Computed values

We ran r²SCAN on Re solute at the bcc Mo Σ5 (001) twist grain boundary (Mo substitutional site, 3.4 Å off the boundary plane, 1 solute/0.99 nm²) (remark: this method missed its lab check) and found that its solute binding energy relative to a substitutional site in bulk Mo, negative if bound is -0.13 eV.